orthorhombic Y2Se2S [Immm, no. 71] by r2SCAN+rVV10 → field gradient Vzz (Y) 2.19 ×10²¹ V/m², field gradient's asymmetry (Y) 0.18, field gradient Vzz (Se) -2.46 ×10²¹ V/m², field gradient's asymmetry (Se) 0.89, field gradient Vzz (S) -3.15 ×10²¹ V/m², field gradient's asymmetry (S) 0.65
orthorhombic V4Ni2P3 [Amm2, no. 38] by DFT (r2SCAN) → field gradient Vzz (Ni) 0.93 ×10²¹ V/m², field gradient's asymmetry (Ni) 0.46, quadrupole coupling size (Ni) 3.65 MHz, highest NQR line (Ni) 1.89 MHz